According to r²SCAN, FeB7 [Imm2] has a computed band-gap energy of 0.0 eV.